In₃Ga₃As₂Sb₄ (Cm), Si substitutional on Ga (Si_Ga) (site 2 of 3), 11.1% Si doping by DFT (r2SCAN) => a-axis length 14.37 Å, lattice parameter b 4.414 Å, cell parameter along the c axis 12.42 Å, mean distance between the dopant and its 4 nearest neighbours 2.523 Å, volume change per atom 0.269 %